DFT (PBEsol) run on SiO₂ (amorphous, surface OH: 4.1 nm⁻²), band of the Si-O stretch of OH bonded to Hf and Si (one mode per cell) at the reacting site after the step O-H* + O-Hf(OH)3* → (O)2Hf(OH)2* + H2O (earlier: HfCl4 binds at O-H and loses Cl as HCl, then H2O replaces the grafted group's Cl with OH, releasing HCl (three times)), supercell cross-section 1.5 nm² (remark: not checked against measurements; one small patch, and a learned potential made the glass; the product may have lower forms; rough, from few k-points) finished: IIR per cell (in-plane, x + y) = 230 km/mol